Q: What does r²SCAN give for W2MoH3 (Cmcm, No. 63)?
A: The average distance between Mo and its 6 nearest neighbours is 2.058 Å.

Task: estimate the r²SCAN result for Zr2MoHf3C2N4 (Amm2, No. 38).
Answer: average distance between Mo and its 6 nearest neighbours 2.291 Å

Task: estimate the r²SCAN result for HfZrCr2Mo2 (Imm2).
Answer: average distance between Mo and its 6 nearest neighbours 2.604 Å